Calculated properties

* AlBi₂O₆Sc (space group P4/mmm, tetragonal): TPSS m_e* 0.16 m_e
* YInN2 (space group P4/nmm): AM05 m_e* 0.26 m_e
* Ga₂SSe, two-dimensional crystal, +0.5% equibiaxial in-plane strain: RPBE m_e* 0.19 m_e
* Na₂NbO₆Ta (space group P4/mmm, tetragonal): r2SCAN meta-GGA (remark: doubtful) m_e* 0.43 m_e
* LaY3Si6N8O6 (space group Cm): DFT (PBEsol) m_e* 0.70 m_e
* NaO₂Sc (space group I4₁/amd, tetragonal): vdW-DF m_e* 0.88 m_e
* GeO₄Si (space group Cc, monoclinic), (001)-plane biaxial strain: +0.8%: DFT (PBE) m_e* 0.57 m_e
* Mg₆O₇Zn (space group R-3m, rhombohedral), (0001)-plane biaxial strain: +1.2%: DFT (PBE) m_e* 0.40 m_e
* rutile-type CaBr2 (space group P42/mnm), -1% uniaxial strain along [110]: rSCAN m_e* 0.73 m_e
* LaO₇ScSi₂ (space group C2, monoclinic), (001)-plane biaxial strain: -3%: DFT (PBE) m_e* 2.36 m_e
* LaO₆RbSn₂ (space group P4/mmm, tetragonal), (100)-plane biaxial strain: +1.5%: DFT (PBEsol) m_e* 0.18 m_e
* As₂Ga₂InP (space group Imm2, orthorhombic), -3% biaxial (001) strain at constant perpendicular cell length: DFT (PBEsol) m_e* 0.05 m_e
* Pb2ZrTiO6 (space group Pmm2): rVV10 (remark: doubtful) m_e* 0.52 m_e
* Ba2AlTaO6 (space group P4/mmm): DFT (PBE) (remark: doubtful) m_e* 0.43 m_e
* beta-Br₄Si, (100)-plane biaxial strain: +0.5%: rev-vdW-DF2 m_e* 0.61 m_e
* PSe₃Sn (space group P2₁/c, monoclinic), -3% axial strain in the [100] direction: DFT-LDA (remark: doubtful: the k-points may have missed a band edge, or a crossing of bands) m_e* 0.46 m_e